First-principles data

compound; case; method; remark; S(attacked)–S(leaving) distance [Å]; S–O_mol distance at the attacked S [Å]; O–H distance (O from the molecule, H the transferred atom) [Å]; S(leaving)–H(transferred) distance [Å]
GeS₂ with an amorphous structure; reaction S-S + CH3OH → S-OCH3 + H-S of one molecule with one S-S bond, at one 2.06 Å bond picked as typical, with the attacked S bonded to 1 S and 1 Ge, and the leaving S to 2 S at an angle of 107° to the bond, with the molecule beside it, before it reacts; r2SCAN+rVV10; a learned potential made the glass; 2.04; 3.46; 0.97; 5.18